DFT results

Wulff-shaped particle of tetragonal (P42/nmc) HfO2, bare, from bulk and surface energies alone by PBEsol on r2SCAN+rVV10 geometries (remark: the same calculation in r2SCAN+rVV10 missed its lab check; rough under about 2 nm) → equivalent sphere diameter below which it is more stable than the monoclinic (P21/c) phase (at that phase's density) 0.86 nm
a Wulff-shaped particle of cubic (Fm-3m) ZrO2, bare, from bulk and surface energies alone by r2SCAN on r2SCAN+rVV10 geometries (remark: the same calculation in r2SCAN+rVV10 missed its lab check; rests on films that keep their phase only while their symmetry is held; rough under about 2 nm) → equivalent sphere diameter below which it is more stable than the monoclinic (P21/c) phase (at that phase's density) 1.9 nm